Simulation summary

Compound, Space group, Functional, Overall uniaxial spin fraction at the conduction band minimum in r²SCAN [%], Valley splitting energy at the top of the valence band with the r2SCAN meta-GGA [meV]
trigonal Cs2RbPtAu, P3m1, r²SCAN with spin-orbit coupling, 39, 0.000